MS2 predicts that tetragonal CaTiPd₂ (P4/mmm) (remark: doubtful: it includes the strain energy of another functional's geometry) has an E_f of -0.55 eV per atom.
HSE gives tetragonal NdCuP₂ (I4̄m2) a density of electronic states g(E) within roughly 0.2 eV on either side of the Fermi level of 0.175 states/eV per atom, a DOS spin polarization near EF of 12.87 % and a largest local spin magnetic moment μ_spin of 3.011 μB.